Hf2TiO6 in P42/mnm, Zr-on-Ti substitution (Zr_Ti), sublattice concentration 1/4 by PET-MAD-S 1.6 (machine-learned potential) → substitution energy -1.0 eV